Simulation summary

1. Pd₂AuH₂ (Imm2): r²SCAN ρ_calc 12.46 g/cc, energy above the lowest-energy combination of other phases 52 meV atom⁻¹, E_coh 3.31 eV/atom, density of states at the Fermi level 0.226 per eV per atom
2. Tc₃Al₂Si₄ (C2): r²SCAN ρ_calc 6.44 g/cc, E_coh 5.49 eV/atom, density of states at the Fermi level 0.252 per eV per atom
3. LiGa₃ (I4/mmm), no spin: r²SCAN ρ_calc 5.56 g/cc, E_coh 2.67 eV/atom, density of states at the Fermi level 0.274 per eV per atom
4. LaCoSi (P4/nmm): r²SCAN ρ_calc 6.18 g/cc, energy above the lowest-energy combination of other phases -68 meV atom⁻¹, E_coh 5.08 eV/atom, density of states at the Fermi level 0.27 per eV per atom
5. Cs₃Tl₅ (C2/c): r²SCAN ρ_calc 6.58 g/cc, energy above the lowest-energy combination of other phases 35 meV atom⁻¹, E_coh 1.72 eV/atom, density of states at the Fermi level 0.32 per eV per atom
6. Pb₃CdTe₄ (Pm3̄m): r2SCAN+rVV10 ρ_calc 7.94 g/cc, energy above the lowest-energy combination of other phases 57 meV atom⁻¹, E_coh 3.02 eV/atom, density of states at the Fermi level 0.07 per eV per atom
7. BPH₂ (P3m1): r2SCAN+rVV10 ρ_calc 1.69 g/cc, energy above the lowest-energy combination of other phases -14 meV atom⁻¹, E_coh 3.89 eV/atom
8. LiPHF₅ (P4/n): r²SCAN ρ_calc 2.18 g/cc, energy above the lowest-energy combination of other phases 32 meV atom⁻¹, E_coh 3.97 eV/atom
9. bismuth selenide iodide (Pnma): r2SCAN+rVV10 ρ_calc 6.51 g/cc, energy above the lowest-energy combination of other phases 13 meV atom⁻¹, E_coh 2.71 eV/atom; vs measured: density 7.16 g/cm³ (298 K, X-ray)
10. AuGe (P63/mmc): r²SCAN ρ_calc 11.40 g/cc, energy above the lowest-energy combination of other phases 116 meV atom⁻¹, E_coh 3.54 eV/atom, density of states at the Fermi level 0.32 per eV per atom
11. Na2MgNi3O8 (R-3m): r2SCAN+U ρ_calc 4.05 g/cc, energy above the lowest-energy combination of other phases 24 meV atom⁻¹
12. Na₂BaPb (F4̄3m): BEEF-vdW ρ_calc 4.46 g/cc, density of states at the Fermi level 0.15 per eV per atom
13. Ti₂AuC MAX phase: r²SCAN ρ_calc 9.14 g/cc, energy above the lowest-energy combination of other phases 33 meV atom⁻¹, E_coh 5.83 eV/atom, density of states at the Fermi level 0.83 per eV per atom
14. NaMgCl3 (R-3): r2SCAN+rVV10 ρ_calc 2.29 g/cc, energy above the lowest-energy combination of other phases 5 meV atom⁻¹, E_coh 3.57 eV/atom
15. Li₃Y₂Co₉O₁₈ (C2/m): r²SCAN ρ_calc 5.45 g/cc, energy above the lowest-energy combination of other phases 7 meV atom⁻¹, E_coh 5.22 eV/atom
16. zirconium phosphite (P3̄m1): vdW-DF3-opt2 ρ_calc 3.00 g/cc, energy above the lowest-energy combination of other phases -18 meV atom⁻¹
17. BaIn₂O₄ (Fd3̄m): GGA-PBEsol ρ_calc 6.41 g/cc
18. PtHf2Se4S2 (P3m1): r2SCAN+D4 ρ_calc 7.29 g/cc, energy above the lowest-energy combination of other phases 7 meV atom⁻¹
19. Ti₂AsSe (P6̄m2): GGA-PBEsol ρ_calc 6.21 g/cc, density of states at the Fermi level 0.77 per eV per atom
20. potassium tetrafluorocuprate(II) (I4/mmm): r²SCAN ρ_calc 3.39 g/cc, energy above the lowest-energy combination of other phases 16 meV atom⁻¹, E_coh 3.84 eV/atom, density of states at the Fermi level 0.12 per eV per atom; vs measured: density 3.29 g/cm³
21. RbBa₂Nb₃O₁₀ (Cmcm): r²SCAN ρ_calc 5.34 g/cc, E_coh 6.33 eV/atom
22. Li4Ni5Al9 (P-3m1): GGA-PBEsol ρ_calc 4.24 g/cc, density of states at the Fermi level 0.28 per eV per atom
23. AcBO₃ (P2₁/m): r²SCAN ρ_calc 6.78 g/cc, energy above the lowest-energy combination of other phases 16 meV atom⁻¹, E_coh 7.00 eV/atom
24. C15 Laves phase BaRh₂: r²SCAN ρ_calc 9.39 g/cc, energy above the lowest-energy combination of other phases 15 meV atom⁻¹, E_coh 4.46 eV/atom, density of states at the Fermi level 0.81 per eV per atom
25. lithium fluoride (P6₃/mmc): r²SCAN ρ_calc 2.67 g/cc, energy above the lowest-energy combination of other phases 38 meV atom⁻¹, E_coh 4.36 eV/atom; vs measured: LiF (NaCl type, Fm-3m): cohesive energy 4.42 eV per atom; LiF (rock-salt, Fm-3m): density 2.6 g/cm³
26. Ra₂NiCl₆ (Fm3̄m): r2SCAN+rVV10 ρ_calc 5.31 g/cc, energy above the lowest-energy combination of other phases -16 meV atom⁻¹, E_coh 4.17 eV/atom
27. BaW2TeO9 (P21): r²SCAN ρ_calc 7.02 g/cc, energy above the lowest-energy combination of other phases 8 meV atom⁻¹, E_coh 5.81 eV/atom
28. CaMgIn₆ (Fm3̄m): r²SCAN ρ_calc 6.25 g/cc, energy above the lowest-energy combination of other phases 36 meV atom⁻¹, E_coh 2.50 eV/atom, density of states at the Fermi level 0.42 per eV per atom
29. Sn₂AsP (R3m): rev-vdW-DF2 ρ_calc 5.10 g/cc, energy above the lowest-energy combination of other phases 101 meV atom⁻¹, density of states at the Fermi level 0.09 per eV per atom
30. Li2ZnGe (P63/mmc): r2SCAN+rVV10 ρ_calc 3.95 g/cc, energy above the lowest-energy combination of other phases -34 meV atom⁻¹, E_coh 2.62 eV/atom, density of states at the Fermi level 0.08 per eV per atom; vs measured: Li2ZnGe (low-temperature β, Li2ZnSi type, P-3m1): density 3.77 g/cm³ (X-ray density, X-ray diffraction)
31. disodium acetylide (I4₁/acd): r²SCAN ρ_calc 1.64 g/cc, energy above the lowest-energy combination of other phases 115 meV atom⁻¹, E_coh 4.23 eV/atom; vs measured: density 1.575 g/cm³ (tetragonal)
32. CdSnTeO₆ (P312): r2SCAN+rVV10 ρ_calc 6.58 g/cc, energy above the lowest-energy combination of other phases 32 meV atom⁻¹, E_coh 4.20 eV/atom